Simulation summary

Formula & Space group & Method & Result \\
\hline
BaSrCa2N8 & P2 & r2SCAN meta-GGA & mean distance from Sr to its 10 nearest neighbours 2.753 Å; mean distance from Ba to its 10 nearest neighbours 2.834 Å \\
Ba₃SrO₈ & No. 71 & r2SCAN meta-GGA & mean distance from Sr to its 10 nearest neighbours 2.684 Å \\